Calculated properties

With DFT-r2SCAN, we obtain for the complex formed by Zr on the Hf site and a vacancy on the O sublattice in monoclinic hafnium(IV) oxide (charge 0, on the O site with 4 Hf at 2.14 to 2.25 Å, atom: Zr with 6 O at 2.05 to 2.25 Å, part of the defect) (remark: the vacancy's electrons may be shared out unevenly) a ground-state q_Bader(Zr) of 2.04 e.
With DFT-r2SCAN, we obtain for Li on the Zr site in monoclinic zirconium(IV) oxide (P21/c) (charge -3) an avg. Bader charge (2 Zr sites, 3.4 Å from defect center) of 2.63 e, an avg. Bader charge (2 Zr sites, 3.5 Å from defect center) of 2.66 e, a net atomic charge from Bader analysis for one Zr atom 3.6 Å from the center of the defect of 2.66 e, a net atomic charge from Bader analysis for one O atom 3.6 Å from the center of the defect of -1.31 e, a net atomic charge from Bader analysis for one O atom 3.7 Å from the center of the defect of -1.31 e and a net atomic charge from Bader analysis for one Zr atom 3.7 Å from the center of the defect of 2.62 e.
With r²SCAN on r²SCAN+rVV10 geometries, we obtain for a Zr atom (bonded to 4 N, and to 3 O of the surface) of intact adsorbed Zr(NMe2)4 on bare α-Al2O3(0001) (coverage 0.73 per nm²) a ground-state partial charge on Zr from Bader analysis of 2.49 e, a Bader charge of Zr with the core hole (hole charge included) of 2.38 e and an increase in the adsorbate's Bader electron population with the core hole (an overestimate of the charge transfer) of 0.31.
With r²SCAN on r²SCAN+rVV10 geometries, we obtain for a Zr atom (bonded to 4 Cl, and to Co and 2 Si of the surface) of intact adsorbed ZrCl4 on bare CoSi2(111), ending in a Si-Co-Si trilayer (coverage 0.91 per nm²) (remark: at best metastable, as a reacted form is lower) a ground-state partial charge on Zr from Bader analysis of 2.13 e, a Bader charge of Zr with the core hole (hole charge included) of 1.79 e and an increase in the adsorbate's Bader electron population with the core hole (an overestimate of the charge transfer) of 1.12.
With r²SCAN on r²SCAN+rVV10 geometries, we obtain for a Zr atom (in C8H26N4Zr; bonded to 4 N, and to 2 O of the surface) of reacted Zr(NMe2)4 (turned into C8H26N4Zr (with H2 from the slab, on O)) on α-cristobalite SiO2(101) with 4.9 single silanols per nm² (coverage 0.61 per nm²) (remark: other products may be lower) a ground-state partial charge on Zr from Bader analysis of 2.50 e, a Bader charge of Zr with the core hole (hole charge included) of 2.44 e and an increase in the adsorbate's Bader electron population with the core hole (an overestimate of the charge transfer) of 0.24.
Calculations on one Zr atom on a free-standing pristine WS2 monolayer with the trigonal prismatic 1H structure (where it lands) with r²SCAN+rVV10 yield a Bader effective charge of Zr, positive for electron loss of 1.09 e, a local magnetic moment on the Zr atom from Hirshfeld partitioning of 2.11 Bohr magnetons, a total spin moment of the cell of 4 Bohr magnetons, a nearest-neighbour Zr–S distance of 2.48 Å and a nearest-neighbour Zr–W distance of 3.21 Å.
Calculations on La on the Hf site in ordered Hf0.5Zr0.5O2 (Pc) (polar orthorhombic phase, Hf and Zr in alternate (001) planes, charge -1) with DFT-r2SCAN yield an avg. Bader charge (2 Zr sites, 3.5 Å from defect center) of 2.66 e, an avg. Bader charge (2 Zr sites, 3.6 Å from defect center) of 2.67 e, a net atomic charge from Bader analysis for one Hf atom 3.6 Å from the center of the defect of 2.65 e, a net atomic charge from Bader analysis for one O atom 3.6 Å from the center of the defect of -1.33 e, a net atomic charge from Bader analysis for one Zr atom 3.7 Å from the center of the defect of 2.65 e and a net atomic charge from Bader analysis for one Hf atom 3.8 Å from the center of the defect of 2.63 e.
With DFT-r2SCAN, we obtain for a Zr atom (bonded to 5 O at 1.94 to 2.24 Å; 3.1 Å into the monoclinic ZrO2(010) from the electrode's outer plane) in a stack of TiN(001)/m-ZrO2(010)/TiN(001) stack (remark: one small model of the interface; the stack has a lower, rebuilt form; the stack's own moments are left out) a Bader partial charge q of zirconium (ground state) of 2.64 e and a number of extra electrons on the core-ionised atom in bands within approximately 1 eV of the Fermi level of 0.76.